Computed values

We ran GGA-PBEsol on Pb2FeTaO6 (Pmm2) (+1% uniaxial strain along [001]) (remark: not the ground state) and found that its calculated bandgap energy is 0.00 eV.
When C8H18N2Te4 (C2/m) is calculated with r²SCAN+D3(BJ), the calculated smallest direct gap is 1.230 eV.
When MoY2Sr3O9 (P-3m1) is calculated with HSE, the formation energy is -2.96 eV atom⁻¹.
We ran vdW-DF-cx on IrLa4O7 (C2/m) (8 GPa) and found that its average DOS within approximately ±0.4 eV of the Fermi level is 0.240 states/eV per atom.